{"formula": "hydroxylated α-cristobalite SiO2(101) (single silanols, 4.9 OH/nm²)", "case": "reaction Zn-O-H* + InMe3 → Zn-O-InMe2* + CH4 (next cycle's ligand exchange; following O-H* + ZnMe2 → O-ZnMe* + CH4 and then O-ZnMe* + H2O → O-Zn(OH)* + CH4; the grafted Zn is bonded to one O and one OH of the surface), 1.63 nm² cell", "xc": "transition-state theory on rev-vdW-DF2//r2SCAN+rVV10", "remark": "r2SCAN+rVV10 missed its lab check on barriers; a lower path may exist", "log10 of the reaction rate per free site (s⁻¹) from the gas phase at 1 Torr and 100 °C": 2.4, "log10 of the reaction rate per free site (s⁻¹) from the gas phase at 1 Torr and 200 °C": 2.1, "log10 of the reaction rate per free site (s⁻¹) from the gas phase at 1 Torr and 300 °C": 1.9, "log10 of the reaction rate per free site (s⁻¹) from the gas phase at 1 Torr and 400 °C": 1.8, "log10 surface reaction rate constant (s⁻¹, from the adsorbed state, 100 °C)": 4.0, "log10 surface reaction rate constant (s⁻¹, from the adsorbed state, 200 °C)": 5.9}